Sr2Zn2As3 (001) surface (space group #12), top layer Sr, then As, from the bulk band edges
functional: r2SCAN
E_vac − E_CBM: 2.73 eV

VP2O7 (100) surface (space group #43), top layer O, then P, from the bulk band edges
functional: HSE06
E_vac − E_CBM: 5.02 eV

LaP7 (space group P21/c), (010) surface, ending in P over P, P and La, from the bulk band edges
functional: r2SCAN
E_vac − E_CBM: 3.93 eV

Al2(SeO4)3 (01-12) surface (space group #148), top layer half a layer of O, then half a layer of O and O, from the bulk band edges
functional: r2SCAN
E_vac − E_CBM: 5.17 eV

Ba2GeSe2S2 (space group P21/m), (10-1) surface, ending in Ba over S, from the bulk band edges
functional: HSE06
E_vac − E_CBM: 1.79 eV

Sr2Ga2S5 (space group Pbca), (001) surface, ending in S over Sr, from the bulk band edges
functional: HSE06
E_vac − E_CBM: 1.80 eV

Cu2CdSnTe3S (11-1) surface (space group #8), top layer half a layer of Cd, then S, from the bulk band edges
functional: r2SCAN+rVV10
E_vac − E_CBM: 4.99 eV

K3SbSe3 (space group P213), (210) surface, ending in Sb over K and Se, from the bulk band edges
functional: r2SCAN+rVV10
E_vac − E_CBM: 1.87 eV